DFT-PBEsol predicts that the (001) face of Cr<sub>3</sub>Co (space group #63) (6.0 Å thin film) (remark: doubtful) has a surface formation energy of 3.2 J/m2.

r2SCAN+D3(BJ) predicts that the point defect V<sub>H</sub><sup>×</sup> in NaCaIrH<sub>6</sub> (space group #216) (supercell of 72 atoms) has a net spin magnetisation per cell of 1 μ_B and a largest single-site spin moment (m<sub>max</sub>) of 0.125 μ_B.

TM predicts that Pd substituting for As in Cu3AsS4 (space group P-43m) (1 in 4) (remark: doubtful: it includes the strain energy of another functional's geometry) has a substitution energy of 0.4 eV.

DFT (r2SCAN) predicts that the point defect V<sub>Nb</sub><sup>×</sup> in Nb<sub>3</sub>C<sub>2</sub> (space group #167) (supercell of 40 atoms) has a mean outward displacement of first-shell atoms from the defect site of -0.006 Å and a maximum displacement of a host atom from its unrelaxed position of 0.081 Å.

mBEEF gives Mg<sub>2</sub>Ge<sub>2</sub>Sb<sub>3</sub>As (space group #5) an average electron effective mass of 0.08 m_0.

DFT-PBEsol predicts that Sc<sub>4</sub>MgCdS<sub>8</sub> (space group #216) has a formation energy of -1.7 eV/atom.

DFT-PBEsol predicts that the point defect Mn<sub>Co</sub> in L10 CoPt (12.5% Mn substitution) has a lattice parameter along the a axis of 2.667 Å, a cell parameter along the c axis of 3.683 Å, an average distance from the impurity site to the 12 nearest atoms of 2.665 Å and a volumetric strain based on volume per atom of 1.153 %.

PET-MAD-S 1.6 (machine-learned potential) gives BaPd<sub>2</sub>Sn<sub>2</sub> (space group #129) an atomic volume of 25 Å3/atom.

hybrid DFT (HSE06) gives the point defect Ru<sub>Al</sub><sup>×</sup> in La<sub>6</sub>RuNi<sub>4</sub>Al<sub>3</sub>Sn (space group #187) (30-atom host supercell, chemical potentials taken from the elemental phases) (remark: doubtful: it includes the strain energy of another functional's geometry) a ΔE<sub>f</sub> of 1.2 eV.

DFT (LDA) gives the (100) surface of AgTlI2 (space group I4/mcm) (12.3 Å film) (remark: doubtful: it includes the strain energy of another functional's geometry) a surface formation energy of 0.2 J/m2.

DFT (LDA) gives the (110) face of Ta<sub>2</sub>Se<sub>3</sub> (space group #11) (5.9 Å thin film) an ionization potential of 4.6 eV.

DFT (r2SCAN) predicts that the (001) surface of NaRhF6 (space group Fm-3m) (12.5 Å film) has a magnetization M of 0.2 μB per atom.

r2SCAN+D3(BJ)-ATM gives I substituting for Se (site 4 of 4) in In3Ga5Te4Se4 (space group Pm) (1 in 8) (remark: doubtful) a substitution energy of 1.2 eV.

DFT-PBEsol gives the point defect Sn<sub>Ge</sub> (5-fold site) in Y<sub>2</sub>Cu<sub>4</sub>AlGe<sub>3</sub> (space group #21) (1 in every 9 substituted) a substitution energy of 0.6 eV.

hybrid DFT (HSE06) predicts that Sb substituting for Se (next to 3 Mg and 1 Zn) in Mg2CdZn2Se5 (space group Imm2) (10% Sb) (remark: doubtful: a hybrid seldom loses a moment, so this one has probably kept a false state from its start) has a theoretical widest band gap in the vicinity of the Fermi level of 1.334 eV, a theoretical E<sub>LUMO</sub> − E<sub>HOMO</sub> of 0.000 eV, a net spin magnetisation per cell of 0.000 μ_B and a largest single-site spin moment (m<sub>max</sub>) of 0.000 μ_B.

rev-vdW-DF2 predicts that RhPtCuAl (space group F-43m) has a DOS within ~0.4 eV of E<sub>F</sub> of 0.417 states/eV per atom.